Simulation summary

[LDA] chalcopyrite AgFeSe₂: theoretical band gap Eg = 0.0 eV; vs expt.: band gap 0.23 eV (chalcopyrite)